Calculations on oxygen replacing nitrogen (ON) in w-aluminum nitride (+2.4% (0001) epitaxial strain, dopant fraction 1/24) with PBEsol yield a lattice constant a of 3.189 Å, a lattice constant c of 4.932 Å, a mean distance from the doped site to its 4 nearest neighbours of 1.979 Å and a change in volume per atom of 0.531 %.
Calculations on nitrogen replacing oxygen (NO) in rutile germanium dioxide (substitution level 1/16) with PBEsol yield a lattice constant a of 4.443 Å, a lattice constant c of 2.895 Å, a mean distance from the doped site to its 3 nearest neighbours of 1.918 Å and a change in volume per atom of 0.907 %.
Calculations on Hf4Ni4PbSi3 (P-43m) with PBEsol yield a lattice constant a of 5.824 Å.
With PBEsol, we obtain for MgTe3 (P-421m) a lattice constant a of 7.772 Å, a lattice constant c of 4.337 Å, a density of 5.160 g/cm³, a mean distance to the nearest neighbour of 2.857 Å and a shortest distance between two atoms of 2.856 Å.